CHCNH* fragmentation step giving CNH* + CH* on an Rh(111) slab / rev-vdW-DF2 / r‡(C–C), breaking bond: 1.87 Å / imaginary frequency of the transition state (magnitude, rigid slab): 136 cm⁻¹ / net Bader charge of the adsorbate at the transition state: -0.52 e / ZPE correction to the forward barrier: -0.07 eV
cleavage of CH2CH* into CH2* and CH* on PtSi(011) terminated by Si (axis convention b < a < c) / rev-vdW-DF2 / r‡(C–C), breaking bond: 2.14 Å / imaginary frequency of the transition state (magnitude, rigid slab): 417 cm⁻¹ / net Bader charge of the adsorbate at the transition state: -1.46 e / ZPE correction to the forward barrier: -0.08 eV
reaction CH3C* → CH3* + C* on Si-terminated TiSi(210) (axes b < c < a) / rev-vdW-DF2 / r‡(C–C), breaking bond: 2.45 Å / imaginary frequency of the transition state (magnitude, rigid slab): 234 cm⁻¹ / net Bader charge of the adsorbate at the transition state: -1.84 e / ZPE correction to the forward barrier: -0.09 eV
dissociation of adsorbed CHC to adsorbed CH and C on the Ru(0001) surface with atomic iodine preadsorbed at a coverage of 5.9 nm⁻², simulation cell of 1.02 nm² in the surface plane / rev-vdW-DF2 / r‡(C–C), breaking bond: 1.98 Å / imaginary frequency of the transition state (magnitude, rigid slab): 447 cm⁻¹ / net Bader charge of the adsorbate at the transition state: -0.83 e / ZPE correction to the forward barrier: -0.05 eV
CCHCHCHC* dissociation into CHCHCHC* and C* on Ir(111) / rev-vdW-DF2 / r‡(C–C), breaking bond: 2.58 Å / imaginary frequency of the transition state (magnitude, rigid slab): 30 cm⁻¹ / net Bader charge of the adsorbate at the transition state: -0.82 e / ZPE correction to the forward barrier: -0.06 eV
CHCHCHC* fragmentation step giving CHCHC* + CH* on an Al3Sc(111) slab with an Al/Sc mixed termination / rev-vdW-DF2 (remark: a much lower path may exist) / r‡(C–C), breaking bond: 2.15 Å / imaginary frequency of the transition state (magnitude, rigid slab): 314 cm⁻¹ / net Bader charge of the adsorbate at the transition state: -3.73 e / ZPE correction to the forward barrier: -0.09 eV
CH2C(C)O* dissociation into CH2CO* and C* on Pt(111) / rev-vdW-DF2 / r‡(C–C), breaking bond: 1.99 Å / imaginary frequency of the transition state (magnitude, rigid slab): 357 cm⁻¹ / net Bader charge of the adsorbate at the transition state: -0.23 e / ZPE correction to the forward barrier: -0.05 eV
CHCC* fragmentation step giving CH* + C2* on an Mo(321) slab / rev-vdW-DF2 / r‡(C–C), breaking bond: 1.89 Å / imaginary frequency of the transition state (magnitude, rigid slab): 350 cm⁻¹ / net Bader charge of the adsorbate at the transition state: -2.20 e / ZPE correction to the forward barrier: -0.08 eV
reaction chain-C6* → 2 CCC* on Al-terminated θ-CuAl2(001), chain-C6: a chain of bare carbon atoms / rev-vdW-DF2 (remark: a much lower path may exist) / r‡(C–C), breaking bond: 2.08 Å / imaginary frequency of the transition state (magnitude, rigid slab): 414 cm⁻¹ / net Bader charge of the adsorbate at the transition state: -5.37 e / ZPE correction to the forward barrier: -0.05 eV
CH2C(O)CHC(C)O* fragmentation step giving CC(O)CHCO* + CH2* on an Co(0001) slab / rev-vdW-DF2 / r‡(C–C), breaking bond: 2.04 Å / imaginary frequency of the transition state (magnitude, rigid slab): 347 cm⁻¹ / net Bader charge of the adsorbate at the transition state: -1.87 e / ZPE correction to the forward barrier: -0.12 eV
C2H6(ads) → 2 CH3(ads) on CoSi(100) with Co/Si termination / rev-vdW-DF2 / r‡(C–C), breaking bond: 2.06 Å / imaginary frequency of the transition state (magnitude, rigid slab): 549 cm⁻¹ / net Bader charge of the adsorbate at the transition state: -0.15 e / ZPE correction to the forward barrier: -0.07 eV
isomerization of the cyclic adsorbate cyclo[C(O)CCCHCHCHCHCH]* to ring-opened CCCHCHCHCHCHCO* on Cu(111) / rev-vdW-DF2 (remark: a lower path, on which other bonds change too, may exist) / r‡(C–C), breaking bond: 2.12 Å / imaginary frequency of the transition state (magnitude, rigid slab): 408 cm⁻¹ / net Bader charge of the adsorbate at the transition state: -1.15 e / ZPE correction to the forward barrier: -0.07 eV